First-principles data

r2SCAN+rVV10 run on rhombohedral GaGeTe (No. 166), neutral v_{Ge}, germanium-rich environment finished: formation energy = 1.28 eV
r2SCAN+rVV10 run on CdZnSe2 (R3m), neutral Cd vacancy, Cd-rich finished: formation energy = 3.26 eV
r2SCAN run on triclinic KPr(SO4)2 (No. 2), neutral v_{K}, potassium-rich environment finished: formation energy = 6.48 eV
r2SCAN run on orthorhombic In2O3 (No. 61), neutral v_{O}, Wyckoff position 8c at (0.21, 0.52, 0.88), O-rich limit finished: formation energy = 3.93 eV
r2SCAN run on orthorhombic CaPtSn (No. 62), neutral v_{Pt}, platinum-rich environment finished: formation energy = 2.25 eV
r2SCAN run on hexagonal YGaO3 (No. 185), neutral v_{O}, Wyckoff 4b, x = 1/3, y = 2/3, z = 0.26, under oxygen-rich conditions finished: formation energy = 4.86 eV
r2SCAN run on La10Si8O3 (P6/mmm), neutral La vacancy, site 6l at 0.21 0.42 0, La-rich finished: formation energy = 2.01 eV
r2SCAN run on orthorhombic Zn2AlO2N (No. 36), neutral v_{O}, oxygen-rich environment finished: formation energy = 5.20 eV